{"compound": "gaseous HfCl3(OSiMe3)⁻", "system": "doublet, anion of: trichloro(trimethylsiloxo)hafnium", "method": "ωB97X-D3(BJ)", "Hirshfeld charge on the Hf atom [e]": 0.43, "least positive Hirshfeld charge on one Cl atom [e]": -0.36, "most positive Hirshfeld charge on one Cl atom [e]": -0.32, "Hirshfeld charge on the trimethylsiloxo ligand [e]": -0.40, "Hirshfeld spin population on the Hf atom": 0.85, "Hirshfeld spin population on each Cl atom": 0.04}
{"compound": "gaseous HfO⁻", "system": "doublet, anion of: hafnium monoxide", "method": "ωB97X-D3(BJ)", "Hirshfeld charge on the Hf atom [e]": -0.38, "Hirshfeld charge on the O atom [e]": -0.62, "Hirshfeld spin population on the Hf atom": 1.01, "Hirshfeld spin population on the O atom": -0.01}
{"compound": "gaseous HfCl2(NEtMe)", "system": "name: dichloro(ethylmethylamido)hafnium", "method": "ωB97X-D3(BJ)", "Hirshfeld charge on the Hf atom [e]": 0.53, "Hirshfeld charge on each Cl atom [e]": -0.23, "Hirshfeld charge on the ethylmethylamido ligand [e]": -0.08, "Hirshfeld spin population on the Hf atom": 0.94, "Hirshfeld spin population on each Cl atom": 0.02, "Hirshfeld spin population on the ethylmethylamido ligand": 0.02}
{"compound": "gaseous Hf(MeCp)(NMe2)", "system": "name: (dimethylamido)(methylcyclopentadienyl)hafnium", "method": "ωB97X-D3(BJ)", "remark": "a ground state's spin is unsure", "Hirshfeld charge on the Hf atom [e]": 0.33, "Hirshfeld charge on the methylcyclopentadienyl ligand [e]": -0.12, "Hirshfeld charge on the dimethylamido ligand [e]": -0.22}
{"compound": "gaseous Hf(NH2)2⁺", "system": "doublet, cation of: diamidohafnium", "method": "ωB97X-D3(BJ)", "Hirshfeld charge on the Hf atom [e]": 1.04, "Hirshfeld charge on each amido ligand [e]": -0.02, "Hirshfeld spin population on the Hf atom": 0.97, "Hirshfeld spin population on each amido ligand": 0.02}
{"compound": "gaseous HfCp2H⁺", "system": "singlet, cation of: bis(cyclopentadienyl)hydridohafnium", "method": "ωB97X-D3(BJ)", "Hirshfeld charge on the Hf atom [e]": 0.71, "Hirshfeld charge on each cyclopentadienyl ligand [e]": 0.22, "Hirshfeld charge on the lone H on the central Hf [e]": -0.15}
{"compound": "gaseous Hf(OH)4⁺", "system": "doublet, cation of: tetrahydroxohafnium", "method": "ωB97X-D3(BJ)", "Hirshfeld charge on the Hf atom [e]": 1.13, "least positive Hirshfeld charge on one hydroxo ligand [e]": -0.12, "most positive Hirshfeld charge on one hydroxo ligand [e]": 0.06, "Hirshfeld spin population on the Hf atom": -0.02, "lowest Hirshfeld spin population on one hydroxo ligand": 0.00, "highest Hirshfeld spin population on one hydroxo ligand": 0.51}
{"compound": "gaseous HfCl2(OtBu)⁻", "system": "singlet, anion of: (tert-butoxo)dichlorohafnium", "method": "ωB97X-D3(BJ)", "Hirshfeld charge on the Hf atom [e]": 0.04, "Hirshfeld charge on each Cl atom [e]": -0.35, "Hirshfeld charge on the tert-butoxo ligand [e]": -0.32}
{"compound": "gaseous Hf(NH2)(NMe2)2⁻", "system": "singlet, anion of: amidobis(dimethylamido)hafnium", "method": "ωB97X-D3(BJ)", "Hirshfeld charge on the Hf atom [e]": 0.14, "Hirshfeld charge on the amido ligand [e]": -0.36, "Hirshfeld charge on each dimethylamido ligand [e]": -0.39}
{"compound": "gaseous HfCl3(NHMe)⁺", "system": "doublet, cation of: trichloro(methylamido)hafnium", "method": "ωB97X-D3(BJ)", "Hirshfeld charge on the Hf atom [e]": 0.80, "Hirshfeld charge on each Cl atom [e]": -0.09, "Hirshfeld charge on the methylamido ligand [e]": 0.46, "Hirshfeld spin population on the Hf atom": 0.03, "Hirshfeld spin population on each Cl atom": 0.00, "Hirshfeld spin population on the methylamido ligand": 0.93}
{"compound": "gaseous HfCpCl3⁻", "system": "doublet, anion of: trichloro(cyclopentadienyl)hafnium", "method": "ωB97X-D3(BJ)", "Hirshfeld charge on the Hf atom [e]": 0.41, "Hirshfeld charge on the cyclopentadienyl ligand [e]": -0.35, "least positive Hirshfeld charge on one Cl atom [e]": -0.37, "most positive Hirshfeld charge on one Cl atom [e]": -0.33, "Hirshfeld spin population on the Hf atom": 0.55, "Hirshfeld spin population on the cyclopentadienyl ligand": 0.31}
{"compound": "gaseous HfF4(SMe2)", "system": "name: (dimethyl sulfide)tetrafluorohafnium", "method": "ωB97X-D3(BJ)", "Hirshfeld charge on the Hf atom [e]": 0.85, "Hirshfeld charge on each F atom [e]": -0.29, "Hirshfeld charge on the dimethyl sulfide ligand [e]": 0.29}
{"compound": "gaseous Hf(NMe2)2(NEtMe)", "system": "name: bis(dimethylamido)(ethylmethylamido)hafnium", "method": "ωB97X-D3(BJ)", "Hirshfeld charge on the Hf atom [e]": 0.47, "Hirshfeld charge on each dimethylamido ligand [e]": -0.16, "Hirshfeld charge on the ethylmethylamido ligand [e]": -0.15, "Hirshfeld spin population on the Hf atom": 0.91, "Hirshfeld spin population on each dimethylamido ligand": 0.03, "Hirshfeld spin population on the ethylmethylamido ligand": 0.03}
{"compound": "gaseous Hf(NH2)3(NMe2)", "system": "name: triamido(dimethylamido)hafnium", "method": "ωB97X-D3(BJ)", "Hirshfeld charge on the Hf atom [e]": 0.75, "Hirshfeld charge on each amido ligand [e]": -0.19, "Hirshfeld charge on the dimethylamido ligand [e]": -0.15}
{"compound": "gaseous HfBr(NMe2)2", "system": "name: bromobis(dimethylamido)hafnium", "method": "ωB97X-D3(BJ)", "Hirshfeld charge on the Hf atom [e]": 0.50, "Hirshfeld charge on the Br atom [e]": -0.26, "Hirshfeld charge on each dimethylamido ligand [e]": -0.12, "Hirshfeld spin population on the Hf atom": 0.93, "Hirshfeld spin population on the Br atom": 0.03, "Hirshfeld spin population on each dimethylamido ligand": 0.02}
{"compound": "gaseous HfCl4⁻", "system": "doublet, anion of: hafnium tetrachloride", "method": "ωB97X-D3(BJ)", "Hirshfeld charge on the Hf atom [e]": 0.34, "Hirshfeld charge on each Cl atom [e]": -0.34, "Hirshfeld spin population on the Hf atom": 0.85, "Hirshfeld spin population on each Cl atom": 0.04}